Simulation summary

* tetragonal Sc2NbAlC (space group P4/mmm): r²SCAN density of states within about 0.2 eV of the Fermi level 0.538 states/eV per atom, Drude plasma energy (mean over directions) 3.916 eV, Drude plasma energy (in the basal plane) 3.640 eV, Drude plasma energy (along c) 4.416 eV, resistivity times mean free path, ρλ (mean over directions) 14.53 10⁻¹⁶ Ω m², resistivity times mean free path, ρλ (in the basal plane) 15.81 10⁻¹⁶ Ω m²
* NbVMo4 (space group Cmmm): BEEF-vdW density of states within about 0.2 eV of the Fermi level 0.531 states/eV per atom
* orthorhombic Y2PtCu (space group Amm2): HSE06 density of states within about 0.2 eV of the Fermi level 0.484 states/eV per atom, mean Fermi velocity 5.064 10⁵ m/s
* tetragonal BaZnGa2Al (space group I-4m2), uniaxial strain ∥ [001]: -2%: LDA density of states within about 0.2 eV of the Fermi level 0.337 states/eV per atom, energy relative to the unstrained cell 2.044 meV/atom, uniaxial stress, positive in tension -1.422 GPa
* TiIr (space group Pm-3m): GGA-PBEsol density of states within about 0.2 eV of the Fermi level 1.667 states/eV per atom, energy relative to the Cmmm structure 110.0 meV/atom
* tetragonal SrIr2B2N (space group I4/mmm), under an applied pressure of 5 GPa: r²SCAN+SOC density of states within about 0.2 eV of the Fermi level 0.335 states/eV per atom
* TiAl3-type VPd3, (001) in-plane biaxial strain of +2%: HISS (remark: doubtful: the cell isn't fully relaxed) density of states within about 0.2 eV of the Fermi level 0.265 states/eV per atom, spin polarisation near the Fermi level -31.64 %, largest spin moment on one atom 2.487 μB, energy relative to the unstrained cell 9.053 meV/atom, mean in-plane stress, positive in tension 5.259 GPa
* hexagonal Ti2Se (space group P63/mmc), (0001) in-plane biaxial strain of -2.4%: WC density of states within about 0.2 eV of the Fermi level 0.570 states/eV per atom
* orthorhombic VMoS4 (space group Amm2), with the lattice vectors of WMoS4: HSE06+D3(BJ) density of states within about 0.2 eV of the Fermi level 0.300 states/eV per atom
* hexagonal Mg2CoSn (space group P63/mmc), uniaxial strain ∥ [11-20]: -2%: HSE06 density of states within about 0.2 eV of the Fermi level 0.369 states/eV per atom, energy relative to the unstrained cell 1.522 meV/atom, uniaxial stress, positive in tension -1.616 GPa
* monoclinic TiWC (space group Cm): LAK density of states within about 0.2 eV of the Fermi level 0.354 states/eV per atom
* tetragonal CuTiP2 (space group P4/nmm), with the lattice vectors of CuZrP2: GGA-PBEsol (remark: doubtful: the average over energy may be far from the value at the Fermi level itself, and can even change the other way) density of states within about 0.2 eV of the Fermi level 0.412 states/eV per atom
* Heusler TaNi2Al, with the lattice vectors of HfNi2Al: HISS density of states within about 0.2 eV of the Fermi level 0.343 states/eV per atom, spin polarisation near the Fermi level -8.84 %, largest spin moment on one atom 0.036 μB
* tetragonal CaPdNiP2 (space group I-4m2), uniaxial strain ∥ [001]: +1.2%: HSE06 density of states within about 0.2 eV of the Fermi level 0.320 states/eV per atom, energy relative to the unstrained cell 1.240 meV/atom, uniaxial stress, positive in tension 2.209 GPa
* Sc3ZnGa2 (space group P4/mmm): HSE06 density of states within about 0.2 eV of the Fermi level 0.391 states/eV per atom
* rhombohedral PbGe2Si5 (space group R3m): optB86b-vdW density of states within about 0.2 eV of the Fermi level 0.112 states/eV per atom